r²SCAN+D3(BJ) run on 2H-zinc sulfide, vanadium dopant on a Zn site, substitution level 1/24 (remark: doubtful: the run may have ended in a false, metastable or unconverged electronic or spin state) finished: substitution energy = 1.03 eV
DFT (PBEsol) run on Sn3PtS6Te2 in Cm, In dopant on a Sn site (In_Sn) (next to 4 S and 2 Te), substitution level 1/12 finished: substitution energy = 0.05 eV